When a (001) slab of orthorhombic CaGa2O4 [Pnma] is calculated with DFT (r2SCAN), the surface energy γ is 1.22 J/m^2. We ran hybrid DFT (HSE06) on monoclinic Na3Li3Lu4O9 [P2/m] and found that its magnetic moment is 0.00 μ_B/atom. We ran DFT (r2SCAN) on rhombohedral NaTlO2 [R-3m] and found that its bulk modulus B_0 is 89 GPa. When tetragonal Hf3GeO8 [I-42m] is calculated with PBE0, the E_g^PBE0 is 7.15 eV. When xenotime-type ScPO4 (temperature: 300) is calculated with Boltzmann equation in r²SCAN, the orientation-averaged phonon thermal conductivity at 300 K from r²SCAN Boltzmann transport calculations is 16.87 W/m-K, the lattice thermal conductivity along the least conductive direction at 300 K (r2SCAN) is 14.2 W/m-K, the ratio of largest to smallest principal lattice thermal conductivity at 300 K from the phonon Boltzmann equation at the r²SCAN level is 1.55, the mean relative phonon linewidth at 300 K (BTE, r2SCAN) is 1.10 % and the proportion of κ_L due to wave-like phonon tunnelling at 300 K (Boltzmann equation, r2SCAN) is 4.00 %. We ran r²SCAN, static, by perturbation theory on monoclinic SnP2S6 [Cc] and found that its largest zero-frequency second-harmonic coefficient d for co-polarized fields is 33.49 pm/V and its powder-averaged static SHG coefficient is 21.61 pm/V. We ran DFT (r2SCAN) on tetragonal Ga2GeAs [P-4m2] and found that its bulk modulus B_0 is 63 GPa. When orthorhombic VMnCo4Ge2 [Amm2] is calculated with DFT (r2SCAN), the calculated density is 8.58 g/cc, the energy above the convex hull of competing phases is 62 meV per atom, the E_coh is 4.54 eV per atom and the electronic DOS g(E_F) is 0.30 per eV per atom. When La7Ti8O24 [R32] (double counting: following, bands: r2scan, kelvin: 600, wavelength: 633) is calculated with r²SCAN+DMFT at 600 K with no U on the anions, the theoretical paramagnetic-state gap in the dynamical mean-field theory calculation of optical properties is 0.0 eV, the R(633 nm) from DMFT is 8 %, the DMFT absorption coefficient at 633 nm is 6.1 per μm, the DMFT optical spectral weight below 0.5 eV relative to band theory is 74 %, the α_sol (flat metal surface, DMFT) is 79 % and the light transmittance τ_v (10 nm film, DMFT) is 88 %. When tetragonal ordered Hg0.75Zn0.25S [I-42m] (temperature: 600, bands: hse06, carriers: electrons, doping: 19) is calculated with AMSET without the carriers' screening of phonons (r²SCAN's bands fitted to HSE06's, with spin-orbit coupling), the AMSET-calculated electron mobility μ_e at 600 K is 136 cm²/Vs, the AMSET electron mobility along the second-best axis at 600 K is 135 cm²/Vs, the polar optical phonon (POP) fraction of intrinsic electron scattering at 600 K is 96 %, the Fröhlich scattering rate for electrons in the pristine material at 600 K is 99.6 per ps, the electron mobility at n = 10¹⁹ cm⁻³ and 600 K (AMSET) is 109 cm²/Vs and the electrical conductivity σ calculated with AMSET for 10¹⁹ cm⁻³ electron doping at 600 K is 174 S/cm. When tetragonal Na2NiO2 [I4/mmm] is calculated with r²SCAN+U, the shear modulus μ is 29 GPa and the Young's modulus E is 73 GPa. When hexagonal K2ThCl6 [P-62m] is calculated with r²SCAN+rVV10, the average volume per atom is 25.8 Å3/atom. We ran DFT (r2SCAN) on a (10-17) slab of rhombohedral PbSbPS [R3m] and found that its surface energy γ is 0.32 J/m^2. When monoclinic Cs2Ag2Cu2TaVTe8 [P2_1] (temperature: 300, mass of: Cs, mass: 10.0) is calculated with Boltzmann equation in r²SCAN+rVV10, with Cs's mass set to 10, the relative coherence contribution to the lattice thermal conductivity at 300 K (BTE, r2SCAN, one element's mass changed) is 10.35 %, the 4-phonon to total scattering rate ratio τ_4ph⁻¹/τ_tot⁻¹ for heat-carrying modes with one element's mass rescaled (phonon BTE, r2SCAN, 300 K) is 18.8 %, the κ-weighted median phonon MFP at 300 K with mass substitution on one element (Boltzmann transport, r2SCAN meta-GGA) is 18.1 nm, the BTE-calculated LTC along the a axis at 300 K using r2SCAN with one element assigned a different mass is 0.31 W/m-K, the b-axis lattice thermal conductivity at 300 K (BTE, r2SCAN) with the atomic mass of one element changed is 0.97 W/m-K and the c-axis lattice thermal conductivity at 300 K from the Boltzmann transport equation in r2SCAN with the atomic mass of one element altered is 0.75 W/m-K. When trigonal InWO4 [P-3m1] is calculated with TASK, the theoretical smallest vertical gap minus fundamental gap at the TASK level is 0.07 eV. When triclinic La3Ga2AlCr2O12 [P1] is calculated with DFT (r2SCAN), the shear modulus μ is 94 GPa and the Young's modulus E is 241 GPa. We ran DFT (r2SCAN) on tetragonal In2PS [I4_1/amd] and found that its calculated density is 5.73 g/cc, its energy above the convex hull of competing phases is 119 meV per atom, its E_coh is 3.21 eV per atom and its electronic DOS g(E_F) is 0.21 per eV per atom. When monoclinic ScZr2C3 [C2/m] is calculated with DFT (r2SCAN), the formation energy is -0.79 eV per atom. When Rb2BeSnTe4 [C2/c] is calculated with r²SCAN+rVV10, the magnetic moment is 0.00 μ_B/atom. When CsRbHfMoN4 [P213] (temperature: 300) is calculated with DFT (r2SCAN), the largest principal value of the r2SCAN BTE lattice thermal conductivity tensor at 300 K is 0.83 W/m-K, the mean κ_lat at 300 K with no phonon–isotope scattering (r2SCAN phonon BTE) is 0.83 W/m-K, the four-phonon scattering fraction for heat-carrying modes at 300 K from the Boltzmann transport equation with r2SCAN is 30.4 %, the phonon mean-free-path at a normalised accumulated thermal conductivity of 0.5 at 300 K (Peierls–Boltzmann equation, r²SCAN) is 1.2 nm, the lattice thermal conductivity κ_a at 300 K from r2SCAN BTE calculations is 0.83 W/m-K and the BTE-calculated b-direction phonon thermal conductivity κ_ph at 300 K in r2SCAN is 0.83 W/m-K. We ran DFT (r2SCAN) on Li2Zr3N4 [R-3m] and found that its bulk modulus B_0 is 217 GPa. We ran hybrid DFT (HSE06) on hexagonal VWSe2S2 [P-6m2] and found that its theoretical E_gap is 0.00 eV. When orthorhombic BiCuTe2 [Pnma] is calculated with HSE06+D3, the theoretical min. direct gap is 1.18 eV, the calculated density is 7.75 g/cc and the energy above the convex hull of competing phases is 59 meV per atom. When tetragonal TaIr [P4/mmm] is calculated with DFT (r2SCAN), the bulk modulus B_0 is 297 GPa.